DFT results

Calculations on a Ga atom (with a share of the trapped electrons; neighbours O at 1.88, 1.89 and 1.98 Å; nearest metal Ga at 2.60 Å; 1.68 Å from the defect) at an O vacancy (charge 0; the missing O was bonded to 1 In and 2 Ga; nearest metals Ga at 1.5 Å, Ga at 1.7 Å, In at 2.7 Å, Ga at 3.3 Å and Zn at 3.6 Å) in amorphous In-Ga-Zn oxide (In:Ga:Zn = 3:2:1) with r2SCAN ΔSCF (remark: not checked against measurements; a learned potential made the glass) yield a core-level Ga 2p binding-energy shift (relative to its element's mean in the defect-free film) of -0.38 eV.
With PBEsol, we obtain for the band of the Si-O stretch of OH bonded to Hf and Si (one mode per cell) at the reacting site after the step Hf-O-H* + ZrCl4 → Hf-O-ZrCl3* + HCl (earlier: HfCl4 binds at O-H and loses Cl as HCl, then H2O replaces the grafted group's Cl with OH, releasing HCl (three times)) on α-cristobalite SiO2(101) with a single-silanol density of 4.9 nm⁻² (cell covering 1.6 square nanometres) (remark: not checked against measurements; the product may have lower forms; less sure, as it couples to atoms that were held; rough, from few k-points) an infrared intensity (per cell, summed over both in-plane directions) of 270 km/mol.